Calculated properties

r²SCAN predicts that a neutral Se vacancy (VSe) (site 1 of 3) in Pb₇S₂Se₅ in C2/m (cell size N_atoms = 42) has a mean outward shift of the defect site's first shell of neighbours of -0.113 Å and a largest shift of a host atom of 0.153 Å.
GGA-PBEsol predicts that a (11-20)-oriented Ag₂AuIn surface in P3m1 (thickness t = 6.0 Å) has a surface energy of 0.76 J/m².
HSE predicts that a neutral Li interstitial in Ga5AlNP5 in Pm (24-atom cell, from the pure elements) (remark: doubtful: it includes the strain energy of another functional's geometry) has a formation energy of 0.29 eV.
r²SCAN gives a (110)-oriented TiFe₂Si surface in Fm-3m (thickness t = 9.9 Å) a work function of 4.40 eV.
r²SCAN predicts that CoAuSn₂ in P-3m1 has a lattice constant a of 4.089 Å and a lattice constant c of 5.323 Å.
r²SCAN gives a substitutional As impurity at the Sb site (AsSb) (site 1 of 2) in Y₈Sb₃Te₄ in C2/m (1 out of 6) a density of states within about 0.4 eV of the Fermi level of 0.462 states/eV per atom.
DD-r2SCANH predicts that a neutral N vacancy (next to 4 B) in AlBN2 in P-4m2 (32-atom cell) (remark: doubtful) has a net spin moment of the cell of 0.250 μB and a largest spin moment on one atom of 0.029 μB.
HSE gives Ba₂MgAu₄Zn₃ in P-4m2 a density of states within about 0.4 eV of the Fermi level of 0.436 states/eV per atom.
GGA-PBEsol gives Zr₂PdCu₃In₂ in P-4m2 a density of states within about 0.4 eV of the Fermi level of 0.288 states/eV per atom.
GGA-PBEsol gives a neutral Au vacancy (next to 3 Au, 3 In and 5 Ni) in PdNi3Au3In3 in P3m1 (30-atom cell) a density of states within about 0.4 eV of the Fermi level of 0.590 states/eV per atom.
r²SCAN gives a (11-20)-oriented Sn₃P₄ surface in R-3m (thickness t = 10.2 Å) a mean distance to the nearest neighbour of 2.361 Å, a distance between the film's outermost nuclei of 8.453 Å and a shortest distance between two atoms of 2.158 Å.
SevenNet-0 (machine-learned potential) predicts that a (110)-oriented Y₂RhPd surface in Fm-3m (thickness t = 9.7 Å) has a surface energy of 0.88 J/m².
r²SCAN predicts that CaIrSn₃ in I4mm has a density of states within about 0.2 eV of the Fermi level of 0.360 states/eV per atom.
GGA-PBEsol predicts that KAgReBr₆ in P312 has a largest spin moment on one atom of 2.078 μB.
HSE gives a (11-20)-oriented HfCuZn surface in P-6m2 (thickness t = 8.6 Å) a density of states within about 0.2 eV of the Fermi level of 0.748 states/eV per atom.
PET-OMat-S (machine-learned potential) predicts that Zr₃TiCo₂Ge₂ in Pm has a volume of 17.1 Å³ per atom.
GGA-PBEsol gives a neutral Zr vacancy (VZr) in Hf₃Zr₃PdSb₂ in P31m (relative to the pure elements, supercell of 27 atoms) a formation energy of 3.11 eV.
r²SCAN gives a (10-10)-oriented Hf₃RhCo₂Al₃ surface in P-62m (thickness t = 17.8 Å) a surface energy of 2.38 J/m².
r2SCAN+rVV10 gives a substitutional In impurity at the Sn site (InSn) (site 2 of 2) in ordered Sn₀.₂₅Si₀.₂₅Ge₀.₅ in Pmc2₁ (1 out of 8) (remark: doubtful) a substitution energy of 0.26 eV.
r²SCAN gives Sr2Pt2In in C2/c a shortest distance between two atoms of 2.695 Å.
SCAN+rVV10 gives Ag substituting for Au in Au in Fm-3m (12.5% Ag) a density of states within about 0.4 eV of the Fermi level of 0.297 states/eV per atom.
AM05 predicts that a (110)-oriented Mg₄ScZn₅ surface in P4/mmm (thickness t = 9.2 Å) (remark: doubtful: the cells may differ in a second way, such as a distortion that only some of them made, so their differences needn't come from the stated change) has a density of states within about 0.2 eV of the Fermi level of 0.459 states/eV per atom.
r²SCAN gives Ag₃Cu in P4/nmm a lattice constant a of 2.871 Å and a lattice constant c of 15.36 Å.
r²SCAN predicts that a (100)-oriented W₆Mo surface in I4/mmm (thickness t = 4.7 Å) has a mean distance to the nearest neighbour of 2.576 Å, a distance between the film's outermost nuclei of 3.079 Å and a shortest distance between two atoms of 2.334 Å.
HSE predicts that a substitutional Cu impurity at the Cd site (CuCd) in Mg₂CdZnTe₄ in Amm2 (1 out of 4) has a calculated widest gap near the Fermi level of 1.933 eV, a calculated gap between filled and empty levels of 0.000 eV, a net spin moment of the cell of 1 μB and a largest spin moment on one atom of 0.183 μB.
r²SCAN gives a (100)-oriented Rb₃O₄F surface in I4/mmm (thickness t = 4.0 Å) a density of states within about 0.2 eV of the Fermi level of 1.525 states/eV per atom.
r2SCAN+rVV10+SOC predicts that HfCu4Zn4 in I4/mmm has a density of states within about 0.2 eV of the Fermi level of 0.288 states/eV per atom.
r2SCAN+D3(BJ)-ATM predicts that a substitutional Li impurity at the Mg site (LiMg) in MgAs₂ in I4₁22 (1 out of 16) has a substitution energy of 1.06 eV.
r2SCAN+rVV10 gives a substitutional Au impurity at the Ni site (AuNi) (next to 4 Fe and 8 Ni) in FeCo₂Ni₂ in I4mm (doped with 10% gold) a density of states within about 0.4 eV of the Fermi level of 0.812 states/eV per atom, a spin polarisation near the Fermi level of -65.65 %, a net spin moment of the cell of 38.42 μB and a largest spin moment on one atom of 2.951 μB.
GGA-PBEsol predicts that a substitutional Mo impurity at the Ti site (MoTi) (next to 8 Al and 4 Ti) in Ti₃InAl₂ in P4/mmm (1 out of 12) has a density of states within about 0.4 eV of the Fermi level of 0.804 states/eV per atom.
r²SCAN predicts that a (11-20)-oriented YScCSe surface in P6₃mc (thickness t = 5.4 Å) has an ionization energy of 3.85 eV.
r²SCAN gives the (010) surface of CsOsNO3 in Pnma (3.6 Å film) a surface energy of 0.16 J/m².